{"formula": "rhombohedral Cu₄ZnGa₃", "sg": "R-3m", "xc": "HSE06 hybrid DFT", "formation enthalpy [eV atom⁻¹]": -0.1}
{"formula": "tetragonal BeZnPb₂As₄", "sg": "I-42m", "xc": "DFT-LDA", "DOS within ~0.2 eV of EF [states/eV per atom]": 0.086}
{"formula": "tetragonal RuAu₂O₅", "sg": "I4mm", "xc": "PBEsol+DMFT", "maximum long-time d-shell magnetic moment in the paramagnetic phase [Bohr magnetons]": 0.000, "largest instantaneous d-shell magnetic moment [Bohr magnetons]": 1.514, "m*/m_band": 1.008}
{"formula": "hexagonal Y₅Zn₃", "sg": "P6₃/mcm", "xc": "r2SCAN meta-GGA", "remark": "doubtful: it includes the strain energy of another functional's geometry", "formation enthalpy [eV atom⁻¹]": -0.2}